{"compound": "AuCuAl2Se4", "space_group": "I-4, #82", "system": "+3.38% shear, axes [100] and [001]", "method": "r2SCAN", "remark": "without LO-TO splitting", "highest zone-center phonon [cm⁻¹]": 367}
{"compound": "Ca5B3O9F", "space_group": "Cm, #8", "system": "+1.5% [010] uniaxial strain, lateral dimensions fixed", "method": "PBEsol", "remark": "without LO-TO splitting", "highest zone-center phonon [cm⁻¹]": 1314}
{"compound": "KInO2", "space_group": "P63/mmc, #194", "system": "+2% equibiaxial strain in (11-20)", "method": "r2SCAN", "theoretical smallest direct gap [eV]": 2.713}
{"compound": "LaCu2InO4", "space_group": "P-3m1, #164", "system": "biaxially strained by +3% in the (0001) plane, cell otherwise fixed", "method": "HISS+SOC", "theoretical band gap [eV]": 2.1}
{"compound": "Ag2LiGaF6", "space_group": "Fm-3m, #225", "method": "PBEsol", "bulk modulus [GPa]": 72}
{"compound": "MgCd2SeSTe", "space_group": "Cm, #8", "system": "+2% equibiaxial strain in (001)", "method": "HSE06", "lowest optical phonon at the zone centre (negative if imaginary) [cm⁻¹]": 51.58}
{"compound": "Ti3AlN", "space_group": "P4/mbm", "method": "LDA", "density of states within about 0.4 eV of the Fermi level [states/eV per atom]": 0.868}
{"compound": "Zr4TiNb3Ge4", "space_group": "I-42m", "method": "MACE-MPA-0 (machine-learned potential)", "volume [Å³ per atom]": 19}
{"compound": "Ti4TaAg3", "space_group": "P4/mmm", "method": "AM05", "volume [Å³ per atom]": 17}
{"compound": "orthorhombic SiS2", "system": "uniaxially strained by -1% along [100]", "method": "HSE06+D3", "longest distance from S to its first shell of neighbours [Å]": 2.125, "mean transverse strain [%]": 0.285}
{"compound": "Rb2TeO4", "space_group": "I4/mmm, #139", "method": "r2SCAN+D3(BJ)", "static dielectric constant": 13}
{"compound": "K2NaInF6", "space_group": "I4/m, #87", "method": "SevenNet-l3i5 (machine-learned potential)", "formation energy [eV per atom]": -2.8}